Computed values

In0.8125Ga0.1875Sb/In0.625Ga0.375Sb heterojunction, pseudomorphic on InSb(001) | HSE06 with spin–orbit coupling (remark: a layer has next to no gap) | CBM of In0.625Ga0.375Sb relative to In0.8125Ga0.1875Sb -0.048 eV | VBM of In0.8125Ga0.1875Sb relative to In0.625Ga0.375Sb -0.053 eV | computed band gap of In0.8125Ga0.1875Sb -0.034 eV | computed band gap of In0.625Ga0.375Sb -0.135 eV
Mo0.25W0.75Se2/PtTeSe vdW heterojunction | r²SCAN+rVV10 with HSE06 band edges (remark: this method failed a lab check: barrier for holes) | VBM of PtTeSe relative to Mo0.25W0.75Se2 -0.258 eV
a-SiO2–Rh3Fe interface | r²SCAN with HSE06 band edges (remark: a learned potential made the glass; doubtful) | p-type Schottky barrier 4.634 eV
monolayer SnO on Au(100) | r²SCAN+rVV10 | energy per unit area to separate the interface into unrelaxed slabs 1.250 J m⁻² | equilibrium interlayer distance deq 2.30 angstrom | contact work function 5.114 eV | vacuum level shift on adding the 2D layer -1.323 eV
Sn deposited on ZnS (001) | r²SCAN | γ_int 0.58 J m⁻²
Cr3C2 (100) (Pnma)/InSe (0001) (R3m) | r²SCAN+rVV10 (remark: this method failed a lab check: work of separation) | separation work 1.60 J m⁻²
Fm-3m PbSe(100) on P-4m2 InGaAs2(100) [zincblende (110)] | r²SCAN+rVV10 | separation work 0.41 J m⁻² | shortest distance across the interface 2.85 angstrom | interfacial dipole -0.45 eV
ZrCu5 deposited on ZnO (0001) | r²SCAN | γ_int -0.73 J m⁻²
V5Si3 (101) (I4/mcm)/PbSb2O6 (11-20) (P-31m) | r²SCAN+rVV10 (remark: this method failed a lab check: work of separation) | separation work 3.31 J m⁻²
Pnma Sr2Sn(101) on P-421m BaS3(100) | r²SCAN+rVV10 with HSE06 band edges | VBM of Sr2Sn relative to BaS3 2.14 eV | CBM of Sr2Sn relative to BaS3 0.22 eV
VPd3 deposited on SiGe (110) | r²SCAN with HSE06 band edges (remark: this method failed its lab check) | n-type Schottky barrier 0.80 eV | p-type Schottky barrier 0.23 eV
PtGe on c-BN(001) | r²SCAN with HSE06 band edges (remark: this method failed its lab check) | n-type Schottky barrier 3.14 eV | p-type Schottky barrier 2.64 eV
Fe as an interstitial at the interface of SiO2 on Si(110), abrupt model, 1.59×10¹⁴ per cm² | r²SCAN (remark: a nearly equal site gives another shift; an idealized interface; this method failed its lab check) | energy of segregation from the silicon interior to the interface 0.11 eV | dopant-induced potential step at the SiO2/Si interface (positive when SiO2 bands rise relative to Si) 0.06 eV
TiSi deposited on GaN (0001) | r²SCAN | γ_int 0.48 J m⁻²
ScAl3 (100) (Pm-3m)/Ta2N (11-2-1) (P-31m) | r²SCAN+rVV10 | separation work 3.30 J m⁻² | shortest distance across the interface 2.02 angstrom | contact potential difference 0.15 eV
Ta(110) on B-ended ZrB2(0001) (aluminium diboride structure) | r²SCAN+rVV10 (remark: this method failed its lab check) | ideal work of separation (W_sep) 7.55 J m⁻² | work of adhesion (lesser of the work of separation and twice the metal surface energy) 5.72 J m⁻² | contact angle (CA) 0 °